Computed values

* In$_3$GaSe$_3$S in Cm, uniaxially strained by +1.5% along [001]: HSE06+D3(BJ) lowest optical phonon at the zone centre (negative if imaginary) 45.03 cm⁻¹
* Ir-Zn-Al compound Ir$_2$ZnAl in P4/mmm: PET-OMat-S (machine-learned potential) lowest optical phonon at the zone centre (negative if imaginary) 103.2 cm⁻¹
* KCl$_2$F in P4/mmm, lattice fixed to that of RbCl$_2$F: DFT (LDA) lowest optical phonon at the zone centre (negative if imaginary) 60.04 cm⁻¹, mean electronic relative permittivity 3.279, long-wavelength refractive index (mean over directions) 1.811, birefringence (extraordinary less ordinary index) 0.897
* Cu$_2$ZnCdV$_2$O$_8$ in C2/m, +4.5% equibiaxial strain in (001): DFT-r2SCAN lowest optical phonon at the zone centre (negative if imaginary) -49.54 cm⁻¹, mean electronic relative permittivity 5.749, long-wavelength refractive index (mean over directions) 2.398
* Sc-Zr-Ru-Fe compound ScZrRuFe in F$\bar{4}$3m, -2.25% biaxial strain in (001), no Poisson relaxation: PET-OMat-S (machine-learned potential) lowest optical phonon at the zone centre (negative if imaginary) 184.5 cm⁻¹
* Zr-Ta-Pt compound ZrTa$_5$Pt$_2$ in P$\bar{4}$m2: DFT-PBEsol lowest optical phonon at the zone centre (negative if imaginary) 76.54 cm⁻¹, resistivity from phonons at 300 K (in the basal plane) 123.7 μΩ cm, resistivity from phonons at 300 K (along c) 83.70 μΩ cm, electron-phonon coupling constant λ 0.671, electrons' mean free path at 300 K 3.231 nm
* cobalt boride (CoB) in Pnma: DFT-PBEsol lowest optical phonon at the zone centre (negative if imaginary) 207.1 cm⁻¹
* In2AlBAs4 in Amm2, at 3 GPa: DFT-PBEsol lowest optical phonon at the zone centre (negative if imaginary) 36.63 cm⁻¹